First-principles data

At the HSE06 hybrid DFT level, $\mathrm{Sc_{Mg}}$-$\mathrm{F_{O}}$ in MgO (magnesium oxide) (charge 0, spin 1, about Cs symmetry, nucleus: O with 5 Mg at 2.05 to 2.11 Å and 1 Sc at 2.26 Å, 2.26 Å from the atom with the most spin) (remark: the ground state is unsure) shows an isotropic ¹⁷O HFCC of -7.24 MHz, a ¹⁷O anisotropic HFCC A$_{aniso}$ (A∥ = A$_{iso}$ + 2A_aniso) of -0.96 MHz, a quadrupolar coupling constant χ of oxygen-17 of -0.39 MHz, an asymmetry parameter η of 0.17, a local spin population from Voronoi analysis of 0.032 electrons and a s contribution to the site's PAW-sphere spin magnetisation of 0.001 electrons.

At the DD-PBE0 on HSE06 geometries level, $\mathrm{Sc_{Hf}}$-$\mathrm{C_{O}}$ in m-hafnium oxide (charge +2, spin 1/2, on the O site with 3 Hf at a mean 2.08 Å, about C1 symmetry, nucleus: Hf with 6 O at 2.03 to 2.29 Å and 1 C at 2.44 Å, 2.44 Å from the atom with the most spin) (remark: the isotropic part lacks core polarization) shows a Hf-177 isotropic HFCC of 63.6 MHz and a ¹⁷⁷Hf anisotropic hyperfine parameter b (A∥ = a + 2b) of 6.57 MHz.

At the r²SCAN ΔSCF level, $\mathrm{V_{O}}$-$\mathrm{W_{Hf}}$ in HfZrO$_{4}$ (HZO) in No. 7 (polar orthorhombic phase, Hf and Zr in alternate (001) planes, charge -2, on the O site with 2 Zr at 2.04 to 2.16 Å and 1 Hf at 2.13 Å, atom: Zr with 6 O at 2.19 to 2.50 Å and 1 W at 2.70 Å, 1.8 Å from the defect) (remark: such values missed their lab check, which had only other elements; less sure, as charge may have moved towards the hole) shows a Zr 3d core-level shift (CLS) referenced to the ideal bulk crystal of -2.22 eV and a final-state relaxation contribution to the Zr 3d BE shift from the perfect-lattice value of -0.95 eV.

According to DD-PBE0 on HSE06 geometries, $\mathrm{Hf_{Si}}$-$\mathrm{B_{Si}}$ in quartz (silica) in No. 154 (charge 0, spin 1/2, about C1 symmetry, nucleus: Si with 4 O at 1.61 to 1.63 Å, 3.89 Å from the atom with the most spin) (remark: the isotropic part lacks core polarization) has an isotropic part of the ²⁹Si hyperfine tensor of 1.50 MHz and an anisotropic ²⁹Si hyperfine constant b (A∥ = a + 2b) of -0.15 MHz.